a-InGaZnO4 (6.9 OH/nm²), band of the bend of OH bonded to Ga and In (mixed with the torsion of OH bonded to Si; bend of OH bonded to two Zn; the 3rd highest in wavenumber of 5 such; 2 modes per cell) at the reacting site after the step O-SiH2(NEt2)* + H2O → O-SiH2(OH)* + HNEt2 (earlier: SiH2(NEt2)2 binds at O-H and loses NEt2 as HNEt2), 1.2 nm² surface cell / r2SCAN+rVV10 (remark: one small patch, and a learned potential made the glass; the product may have lower forms) / proportion of the band due to the named motion: 29 %
CH3CH2CH2CH2* on Ir(100) / r2SCAN+rVV10//rev-vdW-DF2 (remark: the same calculation in rev-vdW-DF2 missed its lab check) / formation energy referenced to gas-phase CH4 and H2: 1.74 eV
zinc-blende indium phosphide (space group F-43m, no. 216), (Be_In + Si_In) complex, charge 0, Cs symmetry, local vibrational mode: the 2nd highest of 12 found about its light atoms / DFT (r2SCAN) (remark: further local modes may be missing; the cell may be too small) / angle of the mode eigenvector to a ⟨100⟩ axis at the defect's beryllium atom: 13 deg
amorphous gallium zinc oxide with an atomic Ga:Zn ratio of 1:1, O atom (bonded to 1 Ga and 2 Zn; 3.89 Å from the defect) at interstitial H (charge +1; as a hydroxyl; nearest metals Zn at 2.3 Å, Zn at 2.3 Å, Ga at 2.4 Å, Zn at 2.5 Å and Ga at 3.0 Å) / DFT (r2SCAN) (remark: such values missed their lab check; a learned potential made the glass) / ¹⁷O QCC (C_Q): 3.75 MHz / EFG asymmetry parameter η: 0.71
wurtzite AlN with As on 2.08% of the anion sites, stress-free, Al48N47As cell / DFT-LDA (remark: the same calculation in r2SCAN+rVV10 missed its lab check) / in-plane optical dielectric constant (perpendicular to c): 4.59 / optical dielectric constant along the c-axis: 4.84
amorphous In-Ga-Zn-O (In:Ga:Zn = 2:1:3), Ga atom (bonded to 4 O; 3.91 Å from the defect) at interstitial H (charge -1; as H on metal; nearest metals Ga at 1.6 Å, In at 2.1 Å, In at 2.9 Å, Zn at 3.4 Å and Ga at 3.7 Å) / DFT (r2SCAN) (remark: not checked against measurements; a learned potential made the glass; usually not the lowest form at this charge; includes a lasting rearrangement of the glass; without the cell's charged background, about 0.2 eV higher per unit of positive charge; with the core hole its sign may differ) / initial-state contribution to the Ga 1s binding energy shift from the average over Ga atoms in the defect-free film: 0.13 eV / initial-state Ga 1s core-level shift (CLS) from the same atom's binding energy in the pristine structure: -0.04 eV
initially bare hexagonal La2O3(0001), after replacing 5.8 O per nm² by 2 F each, 1.20 nm² cell / r2SCAN+rVV10 (remark: a rebuilt layer, which a real surface needn't reach; the slab may be too thin) / vacuum-level shift ΔE_vac from the unmodified surface, with the slab-interior potential as reference: -0.32 eV
Ta(NtBu)(NEt2)3 adsorbed on 4H-SiC(0001), with one H on each top Si atom, associative (non-dissociative) adsorption at 0.64 nm⁻² / r2SCAN+rVV10 (remark: not checked against measurements) / electronic adsorption energy ΔE_ads, exothermic negative: -0.78 eV
gaseous Co(vtms)(CO)2(NO), name: dicarbonyl(nitrosyl)(vinyltrimethylsilane)cobalt / B2GP-PLYP-D3(BJ)//ωB97X-D3(BJ) (remark: not checked against measurements; an electronic state is unsure) / first vertical ionization energy: 8.47 eV
amorphous In-Ga-Zn-O (In:Ga:Zn = 4:1:1), O atom (neighbours In at 2.02 Å (which has 5 O), In at 2.03 Å (6 O), Zn at 2.09 Å (5 O); 3.99 Å from the defect) at an O vacancy (charge +2; the missing O was bonded to 4 In; nearest metals In at 2.0 Å, In at 2.6 Å, In at 2.6 Å, In at 2.7 Å and In at 3.6 Å), convolved with a 1 eV broadening function, energies calibrated on the observed peak of ZnO / r2SCAN with a full core hole (remark: such values missed their lab check; a learned potential made the glass; includes a lasting rearrangement of the glass) / O K-edge absorption onset at a cross section of 0.25 Mb: 531.19 eV / center of mass of the O K-edge XAS spectrum between 528 and 548 eV: 538.43 eV / position of the 1st of 4 absorption peaks at the O K edge: 534.2 eV / O K-edge photoabsorption peak location (no. 2 of 4): 536.7 eV / photon energy at the 3rd of 4 O K-edge absorption maxima: 539.1 eV / O K-edge XAS peak position (4th of 4 peaks): 544.9 eV
OsAl (space group Pm-3m, no. 221), freestanding [100]-oriented nanowire, 0.59 nm in diameter,, 6 atoms per unit cell, composition Al3Os3 / DFT (r2SCAN) (remark: magnetic here, unlike the bulk, perhaps spuriously; its moments gain little, and may vanish with more k-points) / maximum atomic magnetic moment: 0.80 Bohr magnetons / minimum atomic magnetic moment m_min (negative when opposite to the largest moment): -0.01 Bohr magnetons / net magnetic moment per 6-atom cell (sum of atomic moments): 1.85 Bohr magnetons
α-quartz SiO2 (space group P3221), Zr on Si's site next to interstitial O, charge +1, spin 1/2, about C1 symmetry, nucleus: Si with 4 O at 1.59 to 1.71 Å, 2.52 Å from the atom with the most spin / PBEsol on HSE06 geometries / Voronoi atomic spin population ρ: 0.006 electrons
amorphous Ga-Zn oxide (Ga:Zn = 2:1), O atom (bonded to 2 Ga and 1 Zn; 2.92 Å from the defect) at an O vacancy (charge 0; the missing O was bonded to 3 Ga; nearest metals Ga at 1.4 Å, Ga at 1.5 Å, Ga at 2.8 Å, Ga at 3.4 Å and Ga at 3.6 Å) / DFT (r2SCAN) (remark: such values missed their lab check; a learned potential made the glass; includes a lasting rearrangement of the glass) / ¹⁷O QCC (C_Q): 5.75 MHz / EFG asymmetry parameter η: 0.48
acid dissociation [Ce(NO3)(H2O)7]²⁺ ⇌ [Ce(NO3)(OH)(H2O)6]⁺ + H⁺ in water, ligand, in any protonation state: nitrate / ωB97M-V/SMD//B3LYP-D4 with no outer waters and a literature proton hydration energy (remark: this method missed its lab check; the method's mean absolute error on like measurements is 4.1 log units) / pK_a at 25 °C: 6.3 / Δ_rG⦵(25 °C): 35.9 kJ/mol
HfSSe-on-HfS2 bilayer, AbC BcA stacked, with the HfSSe layer ordered Se-Hf-S upward, stacking written from the bottom layer up, anion sites capitalized, lattice mismatch fully accommodated by strain / HSE06 on r2SCAN+rVV10 geometries (remark: not checked against measurements) / Γ-point valence band edge referenced to the upper vacuum level: -6.256 eV / layer-projected weight of the valence band maximum (VBM) on layer 1 from the bottom: 0.00 % / layer-projected weight of the valence band maximum (VBM) on layer 2 from the bottom: 100 % / conduction band minimum at M relative to the top vacuum level: -4.936 eV / CBM weight on layer 1 from the bottom: 55 % / CBM weight on layer 2 from the bottom: 45 %
amorphous In-Ga-Zn oxide (In:Ga:Zn = 2:1:2), O atom (bonded to 3 In and 1 Zn; 3.00 Å from the defect) at interstitial H (charge -1; as H on metal; nearest metals Ga at 1.6 Å, Ga at 1.9 Å, Zn at 3.1 Å, In at 3.1 Å and Ga at 3.4 Å) / HSE06 on r2SCAN geometries (remark: such values missed their lab check; a learned potential made the glass; usually not the lowest form at this charge; includes a lasting rearrangement of the glass; the sign means little, as η is near 1) / ¹⁷O QCC (C_Q): 2.66 MHz